MnSrCl4 (I41/a, No. 88), compare: mixture by DFT-PBE → band gap in PBE 2.78 eV